Computed values

1. GaFe7N2 in Fm-3m, #225: PBEsol+DMFT largest lasting moment of a d shell in the paramagnet 2.758 μB, largest instantaneous moment of a d shell 2.914 μB
2. Cd5SSe3Te in R3m: r2SCAN+SOC (remark: doubtful: the gap is so narrow that the bands may be crossed or inverted) calculated smallest direct gap 0.145 eV
3. černýite (SnCdCu2S4), calcium at the copper position (Ca(Cu)), 1 of 8 replaced: r²SCAN calculated widest gap near the Fermi level 0.530 eV, calculated gap between filled and empty levels 0.000 eV; vs expt.: undoped SnCdCu2S4 (stannite, I-42m): band gap 1.29 eV (direct)
4. AgLaMg2 in F-43m, #216, aluminum at the magnesium position (Al(Mg)) (next to 4 Ag and 4 Mg), 1 of 16 replaced: HISS density of states within about 0.4 eV of the Fermi level 0.433 states/eV per atom
5. Cd2Cu2Ba2S5 in C2/m, #12: MACE-MPA-0 (machine-learned potential) volume 24.2 Å³/atom
6. Cr2CuO4 in Fd-3m, #227, nickel at the chromium position (Ni(Cr)), 12.5% Ni-doped: HSE06 (remark: doubtful) net spin moment of the cell 18 μB, largest spin moment on one atom 2.859 μB
7. NiSc(110) surface in Pm-3m, #221, slab thickness = 8.8 Å: r²SCAN work function 3.51 eV
8. Ti5NbAl6 in Immm: TM calculated band gap 0.00 eV